First-principles data

Formula & Symmetry & Case & Functional & Remark & Result \\
\hline
YPdCd2 & Cmcm & (130) surface & DFT-r2SCAN & - & work function 3.85 eV \\
orthorhombic strontium antimonide Sr$_{11}$Sb$_{10}$ & #71 & - & DFT-r2SCAN & - & largest atomic moment 0.19 μB; magnetisation 0.00 T; size of the spin polarisation at Fermi level 0.00 %; lead of parallel spins over the best other order -5 meV per magnetic atom \\
rhombohedral Sc-Ni-Al compound Sc$_3$Ni$_4$Al & #166 & - & DFT-r2SCAN & - & net magnetic moment 0.00 μB per atom \\
tetragonal Zr-Nb-Sn compound ZrNbSn & #139 & (001) facet & RPBE & - & adsorption energy of C by RPBE 3.07 eV \\
orthorhombic praseodymium molybdenum nitride PrMoN$_2$ & #62 & $\mathrm{V_{N}}^{0}$ defect & DFT-r2SCAN & 4f moments left out & change of the net moment by a vacancy 0.00 μB \\
orthorhombic calcium vanadium nitride Ca$_3$VN$_3$ & #63 & - & PBEsol with ACBN0's U's & - & mean U of the most electronegative anion's p shell by ACBN0 6.0 eV \\
hexagonal lithium palladium antimonide LiPdSb & #194 & (11$\bar{2}$4) facet & DFT-r2SCAN & - & work function 4.20 eV \\
trigonal Ag-In compound Ag$_3$In$_2$ & #164 & (01$\bar{1}$2) facet & DFT-r2SCAN & - & surface energy 0.83 J/m² \\